cubic Mo3Ir in Pm-3n, #223, uniaxial [111] strain of -2% by r2SCAN -> D(E) averaged from about 0.2 eV below to about 0.2 eV above E_F 1.038 states/eV per atom, total energy per atom referenced to zero strain 5.256 meV/atom, uniaxial stress (tension positive) -5.442 GPa
monoclinic TaW2Mo in C2/m, #12 by r2SCAN -> D(E) averaged from about 0.2 eV below to about 0.2 eV above E_F 0.344 states/eV per atom, mean carrier speed at the Fermi energy 7.787 10⁵ m/s, ħω_p (directional average) 6.620 eV, (ρλ)_avg over directions 10.78 10⁻¹⁶ Ω m²
hexagonal Ti4ZnSiC2 in P-6m2, #187 by vdW-DF-C09 -> D(E) averaged from about 0.2 eV below to about 0.2 eV above E_F 0.498 states/eV per atom
Cr3S2 in I4/mmm by HSE12s -> D(E) averaged from about 0.2 eV below to about 0.2 eV above E_F 0.626 states/eV per atom
tetragonal HfMo3N4 in I4/mmm, #139, in the unit cell of HfTi3N4 by r2SCAN -> D(E) averaged from about 0.2 eV below to about 0.2 eV above E_F 0.605 states/eV per atom
rhombohedral IrGe in R-3m, #166 by WC -> D(E) averaged from about 0.2 eV below to about 0.2 eV above E_F 0.489 states/eV per atom, mean carrier speed at the Fermi energy 6.381 10⁵ m/s
tetragonal Au3GaSb2 in I4/mmm, #139 by r2SCAN -> D(E) averaged from about 0.2 eV below to about 0.2 eV above E_F 0.358 states/eV per atom
orthorhombic niobium diboride in Pmmn, #59, in the unit cell of WB2 by PBEsol -> D(E) averaged from about 0.2 eV below to about 0.2 eV above E_F 0.602 states/eV per atom, ħω_p (directional average) 4.648 eV, (ρλ)_avg over directions 9.190 10⁻¹⁶ Ω m²